Calculated properties

When a (0001)-oriented film of strontium cadmium phosphide SrCd2P2 (film thickness ~15 Å, plane indexed on the ordered lattice, Mg replacing the outermost Cd atoms) is calculated with HSE06@PBE, the ionization energy is 4.24 eV.
When a two-dimensional crystal of FeMgClI2Br is calculated with r2SCAN meta-GGA (remark: doubtful), the ionization energy is 5.50 eV.
When a (001)-oriented surface of argutite (GeO2) (5.8 Å thin film) is calculated with PBE+D3(BJ), the electron affinity is 5.80 eV.
We ran GGA-PBEsol on DyMn2Si2 (space group I4/mmm) and found that its net magnetic moment is 1.64 μB/atom. Experiment gives it a saturation moment per atom of 1.31 μB (ThCr2Si2 type, powder, 4.2 K, at 20 kOe, Faraday method).
When the (11-20) surface of wurtzite ZnSe (space group P63mc) (7.9 Å film) is calculated with GGA-PBEsol, the surface energy is 0.36 J/m2. In experiments on ZnSe (F-43m), the surface energy is 0.6 J/m² ((110) face, fracture energy, fracture experiments).
We ran r2SCAN+D3(BJ) on a two-dimensional crystal of InSbSeTe2 (space group R3m, #160) (1 monolayer) and found that its formation energy is -0.27 eV/atom.
When TaMoS4 (space group Pm) is calculated with DFT-LDA (remark: doubtful: it includes the strain energy of another functional's geometry), the formation energy is -1.16 eV/atom.
We ran GGA-PBE on neutral V(Si) (site 8 of 9) in Si9C (space group R3m, #160) (40-atom host supercell) and found that its density of states within about 0.4 eV of the Fermi level is 0.155 states/eV per atom.